Calculated properties

- Ba4TeSe3 (space group Pmmm), at 300 K: r2SCAN+rVV10 phonon frequency below which 50% of the heat is carried for a grain size of 100 nm 55 cm⁻¹, phonon frequency below which 90% of the heat is carried for a grain size of 100 nm 91 cm⁻¹
- ZnMoO4 (space group P-1), at 300 K: r2SCAN phonon frequency below which 50% of the heat is carried for a grain size of 100 nm 43 cm⁻¹, phonon frequency below which 90% of the heat is carried for a grain size of 100 nm 230 cm⁻¹